compound & space group & case & functional & remark & surface energy referenced to the bulk and molecular H2 [J/m^2] \\
\hline
2H-SiC & P63mc & (10-10) surface, 10.6 Å film, hydrogen-capped & MACE-MPA-0+D3(BJ) (machine-learned potential) & - & -0.077 \\
diamond-cubic Ge & Fd-3m & (001) surface, 15.6 Å film, hydrogen-capped & PET-MAD-S 1.6 (machine-learned potential) & - & 0.723 \\
2H-Si0.5Ge0.5 & - & (10-10) face, 16.9-Å-thick slab passivated with hydrogen & DFT (PBE) & doubtful: it includes the strain energy of another functional's geometry & 0.229 \\
hexagonal diamond Si & P63/mmc & (10-10) surface, 6.7 Å film, hydrogen-capped & PET-OMat-S (machine-learned potential) & - & 0.079 \\
bct carbon & I4/mmm, #139 & (101) face, 8.6-Å-thick slab passivated with hydrogen & r2SCAN+D4 & doubtful: it includes the strain energy of another functional's geometry & -0.476 \\
ordered Sn0.5Ge0.5 & F-43m, #216 & (110) face, 8.6-Å-thick slab passivated with hydrogen & PET-OMAD-S (machine-learned potential) & - & 0.420 \\
Si3Ge2Sn & P3m1, #156 & (11-20) face, 6.0-Å-thick slab passivated with hydrogen & DFT (r2SCAN) & doubtful: it includes the strain energy of another functional's geometry & 0.183 \\